CaZn2Al2 (I4/mmm) | MACE-MPA-0 (machine-learned potential) | shear modulus (Hill average) 31.99 GPa | Young's modulus (Hill average) 80.97 GPa | elastic constant C11 85.37 GPa | elastic constant C12 33.10 GPa | elastic constant C13 45.42 GPa | elastic constant C33 107.2 GPa
scheelite-type BaWO4 (I41/a), Pb substituting for W, 25% Pb | MVS | net spin moment of the cell 1.998 μB | largest spin moment on one atom 0.572 μB
Hf4ZrSnN8 (Amm2) | r2SCAN | computed band gap 0.46 eV
Sr3Ag9In2 (C2/m), Mg incorporated on the In sublattice, substitution level 1/4 | r2SCAN | substitution energy 0.14 eV
HfZr4Zn3 (P4/mmm), Nb incorporated on the Zr sublattice (next to 4 Hf, 4 Zn and 4 Zr), substitution level 1/16 | r2SCAN | density of states within about 0.4 eV of the Fermi level 0.756 states/eV per atom
CuAs2Se (P3m1), sheet, 1 layer | rVV10 | density of states within about 0.2 eV of the Fermi level 0.544 states/eV per atom
FePd2Ni (P2/m) | LDA | density of states within about 0.4 eV of the Fermi level 1.032 states/eV per atom | spin polarisation near the Fermi level -60.49 % | largest spin moment on one atom 2.948 μB
Ga2Si2O7(110) surface (C2/m), film 4.8 angstroms in thickness | HISS | computed band gap 5.99 eV
ZrS2I2, As incorporated on the S sublattice (site 2 of 2) in a sheet, substitution level 1/12 | PBEsol | net spin moment of the cell 1 μB | largest spin moment on one atom 0.169 μB
Ra2Si(311) surface (Fm-3m), film 9.7 angstroms in thickness | HSE06 (remark: doubtful: it includes the strain energy of another functional's geometry) | surface energy 0.38 J/m²
RuCoNi2(11-20) surface (R-3m), film 3.8 angstroms in thickness | PBEsol | mean distance to the nearest neighbour 2.343 Å | distance between the film's outermost nuclei 2.413 Å | shortest distance between two atoms 2.203 Å
MgGd3AlS7 (P63), neutral S self-interstitial, 24 atoms per supercell | r2SCAN | computed widest gap near the Fermi level 2.035 eV | computed gap between filled and empty levels 2.035 eV
Ca2IrCuN (P4/mmm) | HISS | density of states within about 0.4 eV of the Fermi level 0.312 states/eV per atom
LaYSn2 (Pm) | LDA | density of states within about 0.4 eV of the Fermi level 0.716 states/eV per atom
PbSbO2I(100) surface (Cmcm), film 5.7 angstroms in thickness | PBEsol | ionization potential 6.18 eV
V4CrMn3 (P4/mmm) | SevenNet-0 (machine-learned potential) (remark: without LO-TO splitting) | highest zone-center phonon frequency 303 cm⁻¹
Ba2NCl (R-3m), O substituting for Cl, 25% O | optB88-vdW | net spin moment of the cell 0.999 μB
MgY2Au(110) surface (P4/mmm), film 10.4 angstroms in thickness | r²SCAN+D3(BJ)-ATM | density of states within about 0.2 eV of the Fermi level 0.801 states/eV per atom
SrCaGe4O10 (P1) | PBEsol | onset of strong absorption (10 per μm) 4.203 eV | reflectance at 589 nm 12.04 % | refractive index at 589 nm 2.063 | extinction coefficient at 589 nm 0.000 | refractive index at 193 nm 2.284 | extinction coefficient at 193 nm 0.606
U2CrN3 (Immm), S incorporated on the N sublattice (next to 2 Cr), 16.7% S doping | optB88-vdW | density of states within about 0.4 eV of the Fermi level 1.408 states/eV per atom | spin polarisation near the Fermi level 33.61 % | net spin moment of the cell 4.349 μB | largest spin moment on one atom 1.264 μB
Ni2Pt2Al3Si5 (Fmm2) | MACE-MPA-0 (machine-learned potential) | volume 15.2 Å³ per atom
Sc2ZnSnN4 (Pm), neutral Sn-on-Sc antisite defect (site 2 of 2), 32 atoms per supercell | HSE06 | computed widest gap near the Fermi level 1.693 eV | computed gap between filled and empty levels 0.000 eV
orthorhombic YTiO3 | r2SCAN | computed widest gap near the Fermi level 3.175 eV | computed gap between filled and empty levels 0.133 eV [expt.: band gap = 1.0 eV (perovskite, Mott insulator)]
Bi2Sb2Se3Te3 (C2/m), neutral Te-on-Bi antisite, 30-atom cell | HSE06+D3(BJ) | computed gap between filled and empty levels 0.000 eV
PoO2 (Fm-3m) | r²SCAN0 | computed widest gap near the Fermi level 3.504 eV | computed gap between filled and empty levels 3.504 eV
CuAl2O4 (I41/amd) | HSE06 | largest spin moment on one atom 0.825 μB
Co7Cu (R-3m) | r²SCAN+rVV10 | density of states within about 0.4 eV of the Fermi level 0.725 states/eV per atom | spin polarisation near the Fermi level -64.40 % | largest spin moment on one atom 1.916 μB
V4N2PAs (P-6m2), (11-20) surface, 6.0 Å film | r²SCAN+SOC (remark: doubtful: it includes the strain energy of another functional's geometry) | surface energy 1.69 J/m²
LaIrCoSi2 (I-4m2), neutral Co vacancy, 25-atom supercell, elemental reference states | r²SCAN+rVV10 | formation energy 1.56 eV
HgHI (P1) | HSEsol | computed band gap 2.31 eV
Ba2SeTe (Pmmn), S incorporated on the Se sublattice, substitution level 1/8 | HSE06 | computed widest gap near the Fermi level 2.393 eV | computed gap between filled and empty levels 2.393 eV
YAuCuIn, film with its surfaces parallel to the (110) planes, roughly 10 Å in thickness, outermost Au sites occupied by Pt | rev-vdW-DF2 | work function 3.91 eV